DFT results

| crystal | symmetry | case | functional | smallest principal plasma frequency ħω_p [eV] | reflectance at 633 nm [%] | plasmonic quality factor −ε1/ε2 at 633 nm | L* value | red–green coordinate a* | b* (yellowness/blueness) |
|---|---|---|---|---|---|---|---|---|---|
| hexagonal Pd₂BiSb | No. 187 | wavelength: 633, thickness: 10 | PBEsol | 6.47 | 72 | 1.00 | 85 | 0.00 | 9 |